Calculated properties

PBE+SOC run on In2GaP3 (Imm2), +1.5% uniaxial deformation along [100], cell otherwise fixed finished: m_h* (harmonic average over directions) = 0.180 m₀
LAK run on Tl6SiGeF14 (Cmmm) (remark: doubtful) finished: m_h* (harmonic average over directions) = 1.240 m₀
DFT-LDA run on SnPbGe2Se4 (Pm), ε_biax = +1.5% in the (001) plane finished: m_h* (harmonic average over directions) = 0.403 m₀, energy relative to the unstrained structure = 3.139 meV atom⁻¹, direction-averaged in-plane stress σ_ip (positive for tension) = 1.341 GPa
DFT-LDA run on Ga5AlN6 (R3) finished: m_h* (harmonic average over directions) = 0.472 m₀
DFT (PBE) run on Li2BiNbO6 (R-3), ε_biax = -1% in the (0001) plane (remark: doubtful) finished: m_h* (harmonic average over directions) = 2.188 m₀
TPSS run on BaSrZr2O6 (Fm-3m) (remark: doubtful) finished: m_h* (harmonic average over directions) = 1.181 m₀
DFT-LDA run on Mg2AsI (P3m1) finished: m_h* (harmonic average over directions) = 0.285 m₀
DFT-LDA run on CdMnSe2 (Cm), ε_biax = +0.8% in the (010) plane finished: m_h* (harmonic average over directions) = 0.972 m₀, largest local magnetic moment (spin contribution) = 4.546 μ_B